DFT results

r²SCAN run on Hf2TiRh5 (space group Pbam) finished: ΔEf = -0.9 eV per atom